Simulation summary

| Formula | Space group | Case | Method | Remark | Result |
|---|---|---|---|---|---|
| PdCuAuIn | Pmmm | - | PBEsol | - | electronic density of states near the Fermi level (within about 0.2 eV) 0.370 states/eV per atom; mean magnitude of the group velocity on the Fermi surface 7.546 10⁵ m/s; isotropic shear modulus μ (Hill approximation) 41.48 GPa; Young's modulus (Voigt–Reuss–Hill average) 114.2 GPa; Poisson's ratio from the Hill-averaged bulk and shear moduli 0.376; longitudinal sound velocity vl (polycrystalline) 4.057 km/s |
| Ba2MgAg3Sn4 | P-4m2, #115 | - | BEEF-vdW | - | electronic density of states near the Fermi level (within about 0.2 eV) 0.474 states/eV per atom |
| CoNi4Cu3 | Cmmm, #65 | with the lattice vectors of CoNi4Ag3 | HSE06 | - | electronic density of states near the Fermi level (within about 0.2 eV) 0.320 states/eV per atom; spin polarisation in the vicinity of the Fermi level -2.64 %; largest local spin magnetic moment μ_spin 2.089 Bohr magnetons |
| Ti4PbC2Se | P-6m2, #187 | with the lattice vectors of Zr4PbC2Se | r²SCAN | - | electronic density of states near the Fermi level (within about 0.2 eV) 0.551 states/eV per atom |
| zinc-blende CaAs | - | - | r2SCAN+D3(BJ) | - | electronic density of states near the Fermi level (within about 0.2 eV) 3.745 states/eV per atom; mean magnitude of the group velocity on the Fermi surface 0.786 10⁵ m/s |
| ScAuIn5 | P4/mmm, #123 | uniaxially strained by -1% along [001] | LDA | - | electronic density of states near the Fermi level (within about 0.2 eV) 0.449 states/eV per atom |
| Co2IrNi3Ga2 | P-4m2 | -0.75% biaxial strain in the (001) plane | r2SCAN+rVV10 | - | electronic density of states near the Fermi level (within about 0.2 eV) 0.545 states/eV per atom; spin polarisation in the vicinity of the Fermi level -43.66 %; largest local spin magnetic moment μ_spin 1.752 Bohr magnetons |
| Pd4AuAgSn4 | Pm, #6 | - | HSE06 | - | electronic density of states near the Fermi level (within about 0.2 eV) 0.267 states/eV per atom |
| PdAg2CuIn2 | P3m1, #156 | with the lattice vectors of NiAg2CuIn2 | r²SCAN | - | electronic density of states near the Fermi level (within about 0.2 eV) 0.239 states/eV per atom |
| HfTiGe | P4/nmm, #129 | - | r²SCAN | - | electronic density of states near the Fermi level (within about 0.2 eV) 0.757 states/eV per atom |
| ZnPbTi4N2 | P-6m2, #187 | (0001) biaxial strain, ε∥ = +1.6%, ε⊥ = 0 | r²SCAN | - | electronic density of states near the Fermi level (within about 0.2 eV) 0.584 states/eV per atom; E(ε) − E(0) 6.595 meV/atom; half-trace of the in-plane stress tensor (compression negative) 4.655 GPa |
| Pd6TlSb | P4/mmm, #123 | - | PBEsol | - | electronic density of states near the Fermi level (within about 0.2 eV) 0.349 states/eV per atom |
| CoPd3Ni3 | R3m, #160 | - | PBEsol | - | electronic density of states near the Fermi level (within about 0.2 eV) 1.433 states/eV per atom; spin polarisation in the vicinity of the Fermi level -65.74 %; largest local spin magnetic moment μ_spin 1.819 Bohr magnetons |
| FeZn | P4/mmm, #123 | - | vdW-DF-cx | - | electronic density of states near the Fermi level (within about 0.2 eV) 0.493 states/eV per atom; mean magnitude of the group velocity on the Fermi surface 4.638 10⁵ m/s; spin polarisation in the vicinity of the Fermi level -36.36 %; largest local spin magnetic moment μ_spin 2.339 Bohr magnetons |
| In5Sn2 | C2/m, #12 | uniaxially strained by +0.5% along [100] | PBEsol | doubtful | electronic density of states near the Fermi level (within about 0.2 eV) 0.447 states/eV per atom |
| TaTi2Se6 | C2/m, #12 | (001) biaxial strain, ε∥ = -3.6%, ε⊥ = 0 | r2SCAN+SOC | - | electronic density of states near the Fermi level (within about 0.2 eV) 0.380 states/eV per atom |